Computed values

- hexagonal BaGa$_3$ in P6$_3$/mmc, (10$\bar{1}$1) face, 3.6 Å thick: GGA-PBEsol electronic density of states near the Fermi level (within about 0.2 eV) 0.512 states/eV per atom
- monoclinic WMoS$_3$Se in C2/m, two-dimensional crystal, 3-layer slab: r²SCAN+D3(BJ) (remark: doubtful) electron affinity (EA) 4.01 eV
- LaZn$_2$In, (001)-oriented film, around 8 Å in thickness, indices relative to the ordered structure's axes, outermost In exchanged for Al: vdW-DF2 computed VBM–CBM gap 0.00 eV
- tetragonal SrPdZnGa$_2$ in I$\bar{4}$m2, (100) face, 8.7 Å thick: GGA-PBEsol specific surface energy 0.97 J/m^2
- rhombohedral CsInBr$_3$ in R$\bar{3}$, germanium substitutional on indium (site 1 of 2), 1-in-6 replacement: HISS computed HOMO-LUMO gap 0.000 eV, largest atomic spin magnetic moment 0.169 Bohr magnetons
- orthorhombic Ba$_2$CuO$_3$ in Immm, (100) face, 5.6 Å thick: r²SCAN+rVV10 specific surface energy 1.58 J/m^2
- orthorhombic InAl$_3$As$_4$ in Pmm2: DD-RSH-CAM computed VBM–CBM gap 1.99 eV
- triclinic Lu$_5$ScIrO$_{12}$ in P1: HSE polycrystalline transverse sound velocity 2.877 km s⁻¹, elastic Debye temperature θ$_D$ 411.3 K
- Mg3HfAu4 in P4/mmm, Li substituting for Mg (site 1 of 2), 1 in 12: mBEEF electronic density of states near the Fermi level (within about 0.4 eV) 0.442 states/eV per atom
- monoclinic CdHg$_2$STe$_2$ in C2, neutral vacancy on the tellurium sublattice, 24-atom supercell: r²SCAN average nearest-neighbor outward relaxation at the defect site -0.157 angstrom, maximum displacement of a host atom from its unrelaxed position 1.084 angstrom
- trigonal LaCrP$_2$O$_8$ in P$\bar{3}$, tin substitutional on phosphorus, 1-in-6 replacement: WC (remark: doubtful: it includes the strain energy of another functional's geometry) ΔE$_{sub}$ 5.55 eV
- tetragonal AgAlTe$_2$ in I$\bar{4}$2d, gallium substitutional on silver, 1-in-8 replacement: r²SCAN0 computed largest eigenvalue gap in the neighborhood of the Fermi level 1.534 eV, computed HOMO-LUMO gap 1.534 eV [measured: undoped AgAlTe2 (I-42d): band gap = 2.27 eV]
- hexagonal ZrPdSn in P6$_3$/mmc, neutral palladium-on-tin antisite defect, 36-atom supercell, elemental reference states: GGA-PBEsol ΔE$_f$ -0.07 eV
- trigonal Zr$_2$S in P$\bar{3}$m1: PET-MAD-S 1.6 (machine-learned potential) volume 20.3 Å³/atom
- tetragonal MoPt in P4/mmm, (101) face, 4.5 Å thick: r²SCAN+SOC workfunction 5.05 eV
- hexagonal Ti$_2$Ge in P$\bar{6}$2m: r²SCAN electronic density of states near the Fermi level (within about 0.2 eV) 0.562 states/eV per atom
- monoclinic Pb$_3$S$_2$Br$_2$ in C2/m, (110) face, 8.0 Å thick: DFT-LDA electron affinity (EA) 3.78 eV
- Rh4InSe8 in F-43m, (001) surface, 10.5 Å film: HSE (remark: doubtful: it includes the strain energy of another functional's geometry) specific surface energy 0.34 J/m^2
- A15 Mo$_3$Sn, platinum substitutional on molybdenum, 1-in-24 replacement: HSE ΔE$_{sub}$ 0.63 eV
- tetragonal TiAl$_3$ in I4/mmm: revTPSS electronic density of states near the Fermi level (within about 0.4 eV) 0.381 states/eV per atom
- CsReCl6 in R-3, (11-20) surface, 14.0 Å film: r²SCAN mean nearest-neighbour distance 2.478 angstrom, extent of the slab's atomic coordinates along the surface normal 13.26 angstrom, shortest interatomic distance d$_{min}$ 2.295 angstrom
- MoTlOCl4, N substituting for O in a sheet, 1 in 4: GGA-PBEsol net magnetic moment of the simulation cell (spin only) 3 Bohr magnetons, largest atomic spin magnetic moment 0.432 Bohr magnetons
- CdHg4Te5 in Cm, Ga substituting for Hg (site 2 of 2), 1 in 12: PET-OMat-S (machine-learned potential) ΔE$_{sub}$ -0.27 eV
- tetragonal SrPd$_4$Bi$_2$ in I4/mcm, gold substitutional on palladium, 12.5% Au doping: r²SCAN lattice parameter a 8.437 angstrom, c-axis length 8.765 angstrom, mean dopant-site bond length (CN = 11) 3.049 angstrom, change in average atomic volume 2.092 %
- monoclinic Hf$_2$CoNi$_6$ in C2/m, (001) face, 17.8 Å thick: BLYP workfunction 4.10 eV
- cubic Li$_4$Mg$_4$BiAs$_3$ in P$\bar{4}$3m: PBEsol+D3 volume 20.4 Å³/atom
- tetragonal ScPd$_2$In$_7$ in I4/mmm: GGA-PBEsol volume 21.6 Å³/atom
- HfAlC2 in P4/mmm, (110) surface, 13.5 Å film: r²SCAN+SOC electronic density of states near the Fermi level (within about 0.2 eV) 0.569 states/eV per atom
- ZrTeHI in R3m, sheet, 2 layers: r²SCAN+D3(BJ) (remark: doubtful) ionization potential 3.44 eV
- Mg3HgO2S2 in C2: HSE average electron effective mass 0.26 m₀
- orthorhombic BaYNO in Pca2$_1$, (100) face, 10.7 Å thick: HSE electron affinity (EA) 1.21 eV
- rhombohedral Mg$_3$Ga in R$\bar{3}$m: GGA-PBEsol volume 20.0 Å³/atom